Computed values

BaPdWO₆ (P312)
functional: DFT-r2SCAN
most intense Raman peak: 591 cm^-1
percent of the area under the Raman spectrum due to the strongest band: 46
absolute Raman scattering efficiency of the strongest line: 1500 ×10⁻⁹ per cm per sr
total Raman scattering efficiency: 3200 ×10⁻⁹ per cm per sr
average electronic dielectric constant: 5.07

Sr2CuO2Br (R-3m)
functional: DFT-r2SCAN
most intense Raman peak: 315 cm^-1
percent of the area under the Raman spectrum due to the strongest band: 78
absolute Raman scattering efficiency of the strongest line: 77 ×10⁻⁹ per cm per sr
total Raman scattering efficiency: 99 ×10⁻⁹ per cm per sr
average electronic dielectric constant: 3.61

WS₂ (tungsten disulfide) (P6̄m2)
functional: r²SCAN+rVV10 and r²SCAN
most intense Raman peak: 356 cm^-1
percent of the area under the Raman spectrum due to the strongest band: 55
absolute Raman scattering efficiency of the strongest line: 1600 ×10⁻⁹ per cm per sr
total Raman scattering efficiency: 2800 ×10⁻⁹ per cm per sr
average electronic dielectric constant: 10.16
measured: WS2 (3R, R3m): electronic permittivity 19 (in the basal plane, 298 K, derived from reflectance at 0.83 um)

β-TaON (P21/c)
functional: DFT-r2SCAN
most intense Raman peak: 130 cm^-1
percent of the area under the Raman spectrum due to the strongest band: 18
absolute Raman scattering efficiency of the strongest line: 740 ×10⁻⁹ per cm per sr
total Raman scattering efficiency: 4200 ×10⁻⁹ per cm per sr
average electronic dielectric constant: 7.89

ZnAl4As4Se (R3m)
functional: DFT-r2SCAN
most intense Raman peak: 361 cm^-1
percent of the area under the Raman spectrum due to the strongest band: 31
absolute Raman scattering efficiency of the strongest line: 240 ×10⁻⁹ per cm per sr
total Raman scattering efficiency: 750 ×10⁻⁹ per cm per sr
average electronic dielectric constant: 7.87

SrHgGeSe4 (Ama2)
functional: r²SCAN+rVV10 and r²SCAN
most intense Raman peak: 195 cm^-1
percent of the area under the Raman spectrum due to the strongest band: 27
absolute Raman scattering efficiency of the strongest line: 4300 ×10⁻⁹ per cm per sr
total Raman scattering efficiency: 16000 ×10⁻⁹ per cm per sr
average electronic dielectric constant: 6.77

Ba₄PdP₂ (I4̄2d)
functional: r²SCAN+rVV10 and r²SCAN
most intense Raman peak: 115 cm^-1
percent of the area under the Raman spectrum due to the strongest band: 43
absolute Raman scattering efficiency of the strongest line: 12000 ×10⁻⁹ per cm per sr
total Raman scattering efficiency: 27000 ×10⁻⁹ per cm per sr
average electronic dielectric constant: 11.10

CsNa₃P₄O₁₂·4H₂O (Imm2)
functional: DFT-r2SCAN
most intense Raman peak: 3589 cm^-1
percent of the area under the Raman spectrum due to the strongest band: 16
absolute Raman scattering efficiency of the strongest line: 26 ×10⁻⁹ per cm per sr
total Raman scattering efficiency: 160 ×10⁻⁹ per cm per sr
average electronic dielectric constant: 2.20

ordered In₀.₂₅Al₀.₇₅N (Cm)
functional: DFT-r2SCAN
most intense Raman peak: 722 cm^-1
percent of the area under the Raman spectrum due to the strongest band: 26
absolute Raman scattering efficiency of the strongest line: 120 ×10⁻⁹ per cm per sr
total Raman scattering efficiency: 480 ×10⁻⁹ per cm per sr
average electronic dielectric constant: 4.81

defect chalcopyrite zinc thiogallate
functional: DFT-r2SCAN
most intense Raman peak: 231 cm^-1
percent of the area under the Raman spectrum due to the strongest band: 60
absolute Raman scattering efficiency of the strongest line: 1000 ×10⁻⁹ per cm per sr
total Raman scattering efficiency: 1700 ×10⁻⁹ per cm per sr
average electronic dielectric constant: 5.51

AlSiP (R3m)
functional: DFT-r2SCAN
most intense Raman peak: 499 cm^-1
percent of the area under the Raman spectrum due to the strongest band: 31
absolute Raman scattering efficiency of the strongest line: 480 ×10⁻⁹ per cm per sr
total Raman scattering efficiency: 1600 ×10⁻⁹ per cm per sr
average electronic dielectric constant: 9.04

Al₅As₂PSe₃ (Pmm2)
functional: DFT-r2SCAN
most intense Raman peak: 105 cm^-1
percent of the area under the Raman spectrum due to the strongest band: 40
absolute Raman scattering efficiency of the strongest line: 830 ×10⁻⁹ per cm per sr
total Raman scattering efficiency: 2100 ×10⁻⁹ per cm per sr
average electronic dielectric constant: 6.54